First-principles data

charge-compensated Y/Ce co-doped polar orthorhombic Hf0.5Zr0.5O2 (Pca2_1) with Y on 12.5% and Ce on 6.25% of cation sites and vacancies on 3.12% of O sites, σ = 0, Hf13Zr13Y4Ce2O62 SQS (one configuration), monodomain, direction 1 = longest axis, direction 3 = +P defined from the fluorite structure; r2SCAN (remark: not checked against measurements; the polar phase is strongly distorted; a more distorted form of the stress-free polar phase is lower); elastic stiffness C44 70 GPa; elastic stiffness C55 60 GPa; elastic stiffness C66 79 GPa
polar orthorhombic (Pca21) Hf0.5Zr0.5O2 with La on 6.25% of the cation sites and compensating vacancies on 1.56% of the O sites, ε_biax = 0%, (111) film, one Hf15Zr15La2O63 SQS, monodomain, axes: 1 long, 3 along P (P = 0 in fluorite); r2SCAN (remark: not checked against measurements); elastic stiffness C44 85 GPa; elastic stiffness C55 74 GPa; elastic stiffness C66 108 GPa
charge-compensated Y/Sc co-doped polar orthorhombic HfO2 (Pca2_1) with Y on 6.25% and Sc on 6.25% of cation sites and vacancies on 3.12% of O sites, σ = 0, Hf28Y2Sc2O62 SQS (one configuration), monodomain, direction 1 = longest axis, direction 3 = +P defined from the fluorite structure; LDA (remark: not checked against measurements); elastic stiffness C44 81 GPa; elastic stiffness C55 80 GPa; elastic stiffness C66 113 GPa
polar orthorhombic (Pca21) HfO2, (101) film at -2% biaxial strain, single domain, axis 1 the long one and 3 along the polarization as counted from fluorite; r2SCAN+rVV10 (remark: not checked against measurements); elastic stiffness C44 105 GPa; elastic stiffness C55 109 GPa; elastic stiffness C66 155 GPa
polar orthorhombic (Pca21) ZrO2 with Sc on 3.12% of the cation sites and Nb on 3.12% of the cation sites, stress-free, one quasi-random Zr30ScNbO64 cell, single domain, axis 1 the long one and 3 along the polarization as counted from fluorite; PBEsol (remark: not checked against measurements); elastic stiffness C44 81 GPa; elastic stiffness C55 83 GPa; elastic stiffness C66 120 GPa
charge-compensated Gd/Ge co-doped polar orthorhombic ZrO2 (Pca2_1) with Gd on 12.5% and Ge on 6.25% of cation sites and vacancies on 3.12% of O sites, σ = 0, Zr26Gd4Ge2O62 SQS (one configuration), monodomain, direction 1 = longest axis, direction 3 = +P defined from the fluorite structure; r2SCAN (remark: not checked against measurements; the polar phase is strongly distorted); elastic stiffness C44 58 GPa; elastic stiffness C55 56 GPa; elastic stiffness C66 80 GPa
charge-compensated La/Ga co-doped polar orthorhombic Hf0.5Zr0.5O2 (Pca2_1) with La on 3.12% and Ga on 3.12% of cation sites and vacancies on 1.56% of O sites, σ = 0, Hf15Zr15LaGaO63 SQS (one configuration), monodomain, direction 1 = longest axis, direction 3 = +P defined from the fluorite structure; LDA (remark: not checked against measurements); elastic stiffness C44 88 GPa; elastic stiffness C55 89 GPa; elastic stiffness C66 121 GPa
polar orthorhombic (Pca21) Hf0.5Zr0.5O2 with Ca on 6.25% of the cation sites and compensating vacancies on 3.12% of the O sites, ε_biax = 0%, (001) film, one Hf15Zr15Ca2O62 SQS, monodomain, axes: 1 long, 3 along P (P = 0 in fluorite); PBEsol (remark: not checked against measurements); elastic stiffness C44 79 GPa; elastic stiffness C55 72 GPa; elastic stiffness C66 103 GPa
polar orthorhombic (Pca21) ZrO2, (101) film at -2% biaxial strain, single domain, axis 1 the long one and 3 along the polarization as counted from fluorite; LDA (remark: not checked against measurements); elastic stiffness C44 93 GPa; elastic stiffness C55 103 GPa; elastic stiffness C66 143 GPa
polar orthorhombic (Pca21) ZrO2 with Al on 12.5% of the cation sites and compensating vacancies on 3.12% of the O sites, with the dopants filling adjacent cation planes in turn, normal to the polar phase's b axis, stress-free, Zr28Al4O62 cell, single domain, axis 1 the long one and 3 along the polarization as counted from fluorite; r2SCAN+rVV10 (remark: not checked against measurements; the polar phase is strongly distorted); elastic stiffness C44 52 GPa; elastic stiffness C55 49 GPa; elastic stiffness C66 77 GPa
orthorhombic Pca2_1 ZrO2 doped with Sn on 6.25% of the cation sites, with uncompensated vacancies on 1.56% of the O sites, σ = 0, Zr30Sn2O63 SQS (one configuration), monodomain, direction 1 = longest axis, direction 3 = +P defined from the fluorite structure; LDA (remark: not checked against measurements); elastic stiffness C44 82 GPa; elastic stiffness C55 84 GPa; elastic stiffness C66 118 GPa
cation-codoped polar orthorhombic ZrO2 containing Si (6.25% of cation sites) and Ce (6.25% of cation sites), σ = 0, Zr28Si2Ce2O64 SQS (one configuration), monodomain, direction 1 = longest axis, direction 3 = +P defined from the fluorite structure; LDA (remark: not checked against measurements); elastic stiffness C44 75 GPa; elastic stiffness C55 73 GPa; elastic stiffness C66 105 GPa
cation-codoped polar orthorhombic Hf0.5Zr0.5O2 containing Sc (12.5% of cation sites) and Ta (12.5% of cation sites), σ = 0, Hf12Zr12Sc4Ta4O64 SQS (one configuration), monodomain, direction 1 = longest axis, direction 3 = +P defined from the fluorite structure; PBEsol (remark: not checked against measurements); elastic stiffness C44 84 GPa; elastic stiffness C55 85 GPa; elastic stiffness C66 124 GPa
polar orthorhombic (Pca21) Hf0.5Zr0.5O2 with Yb on 18.8% of the cation sites and compensating vacancies on 4.69% of the O sites, σ = 0, Hf13Zr13Yb6O61 SQS (one configuration), monodomain, direction 1 = longest axis, direction 3 = +P defined from the fluorite structure; HSE06 (remark: not checked against measurements; the polar phase is strongly distorted); elastic stiffness C44 72 GPa; elastic stiffness C55 60 GPa; elastic stiffness C66 85 GPa
polar orthorhombic (Pca21) Hf0.5Zr0.5O2 with Nd on 12.5% of the cation sites and compensating vacancies on 3.12% of the O sites, σ = 0, Hf14Zr14Nd4O62 SQS (one configuration), monodomain, direction 1 = longest axis, direction 3 = +P defined from the fluorite structure; r2SCAN (remark: not checked against measurements); elastic stiffness C44 74 GPa; elastic stiffness C55 57 GPa; elastic stiffness C66 94 GPa
polar orthorhombic (Pca21) HfO2 with La on 6.25% of the cation sites and compensating vacancies on 1.56% of the O sites, ε_biax = +2%, (001) film, one Hf30La2O63 SQS, monodomain, axes: 1 long, 3 along P (P = 0 in fluorite); r2SCAN+rVV10 (remark: not checked against measurements); elastic stiffness C44 86 GPa; elastic stiffness C55 62 GPa; elastic stiffness C66 97 GPa